First-principles data

Task: estimate the r2SCAN result for a Zn atom (bonded to 4 O; 2.87 Å from the defect) at an O vacancy holding two H (charge +2; as one H on metal and a hydroxyl; the missing O was bonded to 1 In, 1 Ga and 1 Zn; nearest metals Zn at 1.7 Å, Ga at 2.0 Å, In at 2.8 Å, Zn at 3.3 Å and Zn at 3.3 Å) in amorphous In-Ga-Zn oxide (In:Ga:Zn = 5:1:6) (remark: not checked against measurements; a learned potential made the glass; without the cell's charged background, about 0.2 eV higher per unit of positive charge; with the core hole its sign may differ).
Answer: initial-state contribution to the Zn 1s binding energy shift from the average over Zn atoms in the defect-free film 0.17 eV and Zn 1s binding energy shift without final-state effects, relative to the same atom in the absence of the defect 0.42 eV

Task: estimate the transition-state theory on optB88-vdW//r²SCAN+rVV10 result for the reaction [C5HF6O2]* + MoCl5 → Cl* + [C5HF6O2]MoCl4 at a full inhibitor layer of hexafluoroacetylacetone (enol) (bound by Hhfac + NH2* → C5HO2F6* + NH3; 1.7 per nm²), less one molecule per cell, on amorphous Si3N4 with 4.3 NH2 and 4.3 NH per 100 Å² of surface (lateral cell area 1.16 nm², under 10 Pa of gas) (remark: not checked against measurements; a higher saddle may lie on the way; its edge-sharing tetrahedra may be unusually reactive; one patch of a glass that a learned potential made; other bonds change too; the slab has a lower form; with estimated vibrations).
Answer: log10 of the net rate per site in s⁻¹ at 250 °C, ignoring competing reactions -8.2, log10 of the net rate per site in s⁻¹ at 400 °C, ignoring competing reactions -6.6 and log10 of the net rate per site in s⁻¹ at 550 °C, ignoring competing reactions -5.5

Q: What does r²SCAN+rVV10 give for the 180° domain wall on the (11-20) plane in wurtzite ZnS (armchair polarity-inversion boundary at +2% biaxial strain across the c axis) (remark: not checked against measurements)?
A: The γ_DW is 168.2 mJ/m², the Peierls energy barrier for one-step translation of the whole domain wall is 118.1 mJ/m² and the polarization change across the domain wall is 122.0 μC cm⁻².

Task: estimate the r²SCAN with spin–orbit coupling + a Boltzmann size-effect model result for LuRu [Pm-3m] (averaged over orientations, single crystal with fully diffuse surfaces) (remark: not checked against measurements; its bulk resistivity comes from a calculation that missed its lab check).
Answer: line resistivity at 295 K (5 nm CD, aspect ratio 1) 22.8 μΩ-cm, line resistivity at 295 K (10 nm CD, aspect ratio 1) 15.1 μΩ-cm, line resistivity at 295 K (20 nm CD, aspect ratio 1) 11.2 μΩ-cm and line resistivity at 295 K (50 nm CD, aspect ratio 1) 8.95 μΩ-cm

Q: What does RPBE//r²SCAN+rVV10 give for the reaction O-Zr(C5H5)(NMe2)2* + O3 → O-Zr(NMe2)2(C5H5O3)* (oxidant's insertion; following O-H* + ZrCp(NMe2)3 → O-Zr(C5H5)(NMe2)2* + HNMe2; the grafted Zr is bonded to two O of the surface) on hydroxylated ZrO2 (monoclinic) (-111), 4.5 bridging OH/nm^2 (1.33 nm² supercell) (remark: not checked against measurements)?
A: The reaction energy with the separated reactants as the zero of energy, to the product is -0.37 eV.

Q: What does transition-state theory on rev-vdW-DF2//r²SCAN+rVV10 give for the reaction [C2H5S]* + Mo(CO)6 → [C2H5S]Mo(CO)5* + CO at a full inhibitor layer of ethanethiol (bound by EtSH → C2H5S* + ½ H2; 5.9 per nm²) on clean Mo(110) (lateral cell area 1.54 nm², under 10 Pa of gas) (remark: not checked against measurements; from a constrained structure, not a true saddle; the final products' energy is unknown; with estimated vibrations)?
A: The log10 of the net rate per site in s⁻¹ at 150 °C, ignoring competing reactions is -49.2, the log10 of the net rate per site in s⁻¹ at 250 °C, ignoring competing reactions is -40.5 and the log10 of the net rate per site in s⁻¹ at 350 °C, ignoring competing reactions is -34.6.

Q: What does PBEsol + Boltzmann transport with a constant mean free path give for Cu2Sb (dicopper antimonide) [#129] (at the r2SCAN equilibrium geometry) (remark: not checked against measurements)?
A: The Δρ_⊥/ρ_0 (orbital, averaged over three axes, Bλ = 100 T·nm) is 1.1 %, the Δρ_⊥/ρ_0 (orbital, averaged over three axes, Bλ = 1000 T·nm) is 34 %, the orbital Δρ_∥/ρ_0 averaged over three axes at Bℓ = 100 T·nm is 0.49 % and the orbital Δρ_∥/ρ_0 averaged over three axes at Bℓ = 1000 T·nm is 13 %.

Q: What does RPBE on r²SCAN geometries give for W migration by the interstitial mechanism in Ta2C [P-3m1] (remark: not checked against measurements)?
A: The migration barrier within the (001) plane is 2.72 eV, the upper bound on the migration barrier for three-dimensional diffusion is 3.27 eV and the E_sol of W at the highest saddle point (μ_W = E_bulk) is 10.58 eV.

Q: What does RPBE//rev-vdW-DF2 give for Ru(CO)2 on O/Ru(0001) at an O precoverage of 9.8 atoms/nm² (supercell area of 1.02 nm²) (remark: the same calculation in rev-vdW-DF2 missed its lab check on clean surfaces)?
A: The energy of formation from Ru(s), CH4(g), H2O(g) and H2(g) is 4.58 eV and the change in E_ads with respect to the pristine surface (positive = less strongly bound) is 0.76 eV.

Q: What does B3LYP-D4/C-PCM with no outer waters give for [Mn(HO2)2(H2O)4] in water (octahedral, sextet, ligand bound by 2 O, protonated at O ×2; ligand, in any protonation state: peroxide)?
A: The oxygen–hydrogen bond length for the most positive hydrogen is 0.971 Å, the zero-point energy is 337.7 kJ mol⁻¹ and the number of atoms coordinated to Mn is 6.

Q: What does r²SCAN + a Boltzmann size-effect model give for Os2Al3 [#139] ((001) single crystal, in-plane transport perpendicular to [100], fully diffuse surface scattering (p = 0)) (remark: not checked against measurements; its bulk resistivity comes from a calculation that missed its lab check)?
A: The line resistivity at 295 K (5 nm CD, aspect ratio 1) is 22.1 μΩ-cm, the line resistivity at 295 K (10 nm CD, aspect ratio 1) is 16.2 μΩ-cm and the line resistivity at 295 K (20 nm CD, aspect ratio 1) is 13.0 μΩ-cm.

Task: estimate the r²SCAN with semicore states result for a Ga atom (bonded to 4 O at 1.81 to 1.88 Å) in amorphous In-Ga-Zn-O (In:Ga:Zn = 10:1:1) (quenched sample no. 4, free of defects) (remark: such values missed their lab check; a learned potential made the glass).
Answer: C_Q(⁷¹Ga) 16.1 MHz